DFT results

According to G0W0 from r2SCAN, anti-Ruddlesden–Popper Bi2Ca4O has a Nv*K* (holes, G_0W_0) of 1.4, a mh* (G0W0, lightest direction) of 0.27 m_e, a hole mass mh at the G_0W_0 level (max. over directions) of 0.41 m_e, an assured p-type complexity factor calculated with G0W0 of 1.4 and an assured hole DOS mass mdh from single-shot GW of 0.39 m_e.

According to r2SCAN+U, orthorhombic Ni2Nd3SrO8 (Amm2) has an enthalpy of formation of -2.82 eV atom⁻¹.

At the HSE06 hybrid DFT level, rhombohedral AlCdSbSe (R3m) shows an a-axis lattice thermal conductivity at room temperature (BTE, HSE06) of 9.53 W m-1 K-1, a HSE06-BTE κl ∥ b at room temperature of 9.53 W m-1 K-1, a lattice thermal cond. κ_latt ∥ c (T = 300 K, HSE06, Boltzmann eq.) of 7.97 W m-1 K-1, a thermal-conductivity-weighted median phonon mean free path at room temperature from HSE06 BTE calculations of 80.9 nm, a κL,avg (300 K, isotopically pure, BTE, HSE06) of 9.21 W m-1 K-1 and a four-phonon scattering fraction for heat-carrying phonons at room temperature (BTE, HSE06) of 16.0 %.

According to r2SCAN meta-GGA, ZrMnPt6 (P4/mmm) has a hyperbolic window width ΔE of 0.00 eV, a C* of 2, a CIE 1976 lightness (L*) of 82, an a* value of 1, a b* (yellowness/blueness) of -1 and a smallest principal plasma frequency ħω_p of 4.00 eV.